Calculated properties

Calculations on Mg6RhIn (#166) with r2SCAN yield a reflectance at 450 nm of 66 %, a reflectance at 550 nm of 66 %, a reflectance at 633 nm of 71 % and a reflectance at 650 nm of 71 %. Calculations on Sn5Se5S (C2/m) with HSE06 yield a calculated band gap in the presence of spin-orbit coupling of 0.00 eV. With r2SCAN, we obtain for BaTi2F11 (#46) a m*_h,∥c of 4.2 m_e and a m_h* along a of 21 m_e. With r2SCAN+rVV10, we obtain for InGaSe3 (#12) an electric field gradient (EFG) V_zz at indium nuclei of 11.1 ×10²¹ V/m², an EFG asymmetry parameter η at the In site of 0.15, a magnitude of the In quadrupole coupling constant of 208 MHz, a max. NQR freq. (In) of 34.6 MHz, an electric field gradient (EFG) V_zz at gallium nuclei of 8.35 ×10²¹ V/m² and an EFG asymmetry parameter η at the Ga site of 0.72.